Computed values

Crystal & Case & Functional & Remark & Potential energy (relative to the slab at rest and the projectile far away) [eV] \\
\hline
bare Pt(111) & one impact of a neutral 6.8 eV Xe atom, incident at 30° from the normal, on a line that passes 1.38 Å from Pt at the top and 1.12 Å from Pt at the top, slab at 0 K, at the moment of the greatest force on the projectile & RPBE on r2SCAN geometries & not checked against measurements; one trajectory, not a mean & 4.05 \\